Computed values

At the PET-OMat-S (machine-learned potential) level, Sr2CaRhS6 (P21/c) shows a lowest zone-center optical phonon frequency (negative if imaginary) of 48.48 1/cm.
According to PBEsol, cubic AlOsRuZr (F-43m, #216) has a lowest zone-center optical phonon frequency (negative if imaginary) of 156.4 1/cm.
According to PET-OMat-S (machine-learned potential), orthorhombic ordered InP0.25Sb0.75 (I222, #23) has a lowest zone-center optical phonon frequency (negative if imaginary) of 18.43 1/cm.
At the EAM (force field) level, tetragonal Ag3Pt2 (I4/mmm, #139) shows a lowest zone-center optical phonon frequency (negative if imaginary) of 55.58 1/cm.
According to MACE-MPA-0 (machine-learned potential), HfZrSiO6 (I4mm) has a lowest zone-center optical phonon frequency (negative if imaginary) of -297.0 1/cm.
At the SevenNet-l3i5 (machine-learned potential) level, rhombohedral ZnRhSr2 (R3m, #160) shows a lowest zone-center optical phonon frequency (negative if imaginary) of 76.77 1/cm.
According to PET-OMAD-S+D3(BJ) (machine-learned potential), triclinic C10H12N2O8S2 (P-1, #2) has a lowest zone-center optical phonon frequency (negative if imaginary) of 46.24 1/cm.
According to r2SCAN, cubic RhHf3 (Pm-3n, #223) has a lowest zone-center optical phonon frequency (negative if imaginary) of 39.28 1/cm.
According to SevenNet-l3i5 (machine-learned potential), tetragonal ordered Hf0.5Zr0.5Si (P4/mmm, #123) (+1% uniaxial deformation along [100]) has a lowest zone-center optical phonon frequency (negative if imaginary) of 80.15 1/cm.
At the rigid-ion Morse (force field) level, rhombohedral SnZrMg2O6 (R3, #146) shows a lowest zone-center optical phonon frequency (negative if imaginary) of 195.3 1/cm.
At the PBEsol level, orthorhombic CdZn2Te3 (Cmc21, #36) shows a lowest zone-center optical phonon frequency (negative if imaginary) of 34.21 1/cm.
According to MACE-MPA-0 (machine-learned potential), orthorhombic PtPdTe4 (Pca21, #29) has a lowest zone-center optical phonon frequency (negative if imaginary) of 32.95 1/cm.
At the HSE06 level, orthorhombic FeNb8 (Fmmm, #69) shows a lowest zone-center optical phonon frequency (negative if imaginary) of 123.1 1/cm.
At the PET-OMat-S (machine-learned potential) level, orthorhombic Ag14IrCo (Cmmm, #65) shows a lowest zone-center optical phonon frequency (negative if imaginary) of 61.71 1/cm.
At the MACE-MPA-0 (machine-learned potential) level, orthorhombic BiIn3Au2Ag10 (Pmmm, #47) shows a lowest zone-center optical phonon frequency (negative if imaginary) of 33.64 1/cm.
According to MACE-MPA-0 (machine-learned potential), tetragonal PtCo3 (I4/mmm, #139) has a lowest zone-center optical phonon frequency (negative if imaginary) of 94.30 1/cm.